With ωB97X-D3(BJ), we obtain for the addition reaction OsO4 + SiH4 → OsO2(SiH3O)(OH) in the gas phase a ΔrS(298 K, 1 bar) of -110.8 J/(mol K) and a zero-point vibrational energy contribution to the heat of reaction of 16.6 kJ/mol.
With DFT (r2SCAN), we obtain for a Ga atom (bonded to 4 O; to 5 O without the defect; 2.24 Å from the defect) at an O vacancy holding one H (charge -1; as H on metal; the missing O was bonded to 2 Ga and 2 Zn; nearest metals Ga at 1.8 Å, Ga at 2.2 Å, Zn at 2.4 Å, Zn at 2.6 Å and Zn at 2.9 Å) in amorphous In-Ga-Zn oxide (In:Ga:Zn = 1:3:6) (remark: such values missed their lab check; a learned potential made the glass; metals trap two of the electrons, and in HSE06 such forms are almost never as stable as charge +1) a nuclear quadrupole coupling constant C_Q of ⁷¹Ga of 11.7 MHz and an asymmetry ηQ of the quadrupole coupling tensor of 0.73.
With hybrid DFT (HSE06), we obtain for an interstitial H atom paired with an interstitial H atom in 4H-carborundum (P63mc, no. 186) (total spin moment of 1 μB in the -1 charge state and 0 μB in the -2 charge state) (remark: one charge is never the lowest (negative U); the pair isn't bound at some charges; the carrier changes its orbital on the way; such barriers missed their lab check, and real ones can be far lower) a classical activation energy for electron capture at charge -1, from the CC diagram of 0.22 eV, a Marcus activation energy for electron capture by the defect in charge state -1 of 0.29 eV and a Marcus barrier for hole capture in charge state -2 of 0.29 eV.
With RPBE//rev-vdW-DF2, we obtain for the reaction (EtCp)* → cyclo[C(CHCH3)CHCHCHCH]* + H* on Rh(211) (remark: not checked against measurements) an energy change of the surface reaction, each species adsorbed on its own of -0.02 eV.